DFT results

When RuPtNi4Si6 [I-42m] is calculated with LDA (remark: doubtful: the cell and its end members may not have kept one structure), the energy of mixing ΔE<sub>mix</sub> (reference states: PtNi<sub>2</sub>Si<sub>3</sub> and RuNi<sub>2</sub>Si<sub>3</sub>, both in space group P-4m2) is -2.212 meV/atom.